DFT results

| Crystal | Space group | Case | Functional | Remark | Result |
|---|---|---|---|---|---|
| SrSnF6 | R-3 | neutral F vacancy, 32-atom cell | r2SCAN | - | largest shift of a host atom 0.335 Å |
| Hg₃SeTe₂(100) slab | I-4m2 | film 9.1 angstroms in thickness | HSE03 | - | electron affinity 4.3 eV |
| CCdN₂ | R-3m | Cr_Cd center, 1/8 substitution | PBEsol | - | net spin moment of the cell 3.981 μB; largest spin moment on one atom 3.150 μB |
| intermetallic CrNi₅(110) slab | P4/mmm | film 8.6 angstroms in thickness | HSE12 | doubtful: it includes the strain energy of another functional's geometry | surface energy -0.1 J/m2 |